DFT results

[rev-vdW-DF2] otherwise hydrogen-terminated Si(110) surface, band of the Ge-H stretch of GeH bonded to two Ge and two Si (one mode per cell) at the reacting site after the step GeH3* → GeH* + H2(g) (at two bonded surface atoms (Ge-GeH3 and Ge-H)), cell covering 1.3 square nanometres (remark: the product may have lower forms): harmonic wavenumber = 1949 cm-1